Computed values

When WMo2S3Se3 (Cm, No. 8) is calculated with r2SCAN+D3(BJ) (remark: doubtful), the conduction-band effective mass is 0.67 m_0.
We ran GFN1-xTB (tight binding) on h-boron nitride (ε_[1-100] = -1.2%, uniaxial) and found that its conduction-band effective mass is 0.71 m_0.
We ran DFT-r2SCAN on TlSeS (P21/c, No. 14) and found that its conduction-band effective mass is 0.69 m_0.
We ran revTPSS on AlBN2 (Pmm2) and found that its conduction-band effective mass is 0.46 m_0.
We ran DFT-PBEsol on MgCd6S7 (R3m, No. 160) and found that its conduction-band effective mass is 0.14 m_0.
We ran DFT-r2SCAN on Rb2Se5 (C2/m) (on the lattice of K2Se5) and found that its conduction-band effective mass is 0.50 m_0.
When ZnNbVO6 (Cm, No. 8) (uniaxial ε_[100] = +2%, ε⊥ = 0) is calculated with DFT (LDA) (remark: doubtful), the conduction-band effective mass is 2.77 m_0.
When Al7P6Sb (Cm) is calculated with TASK (remark: doubtful), the conduction-band effective mass is 0.32 m_0.